First-principles data

At the PBEsol level, Fe4Pt4AlGa (space group P2/m) shows a mean distance from Al to its 12 nearest neighbours of 2.662 Å and a mean distance from Ga to its 12 nearest neighbours of 2.670 Å.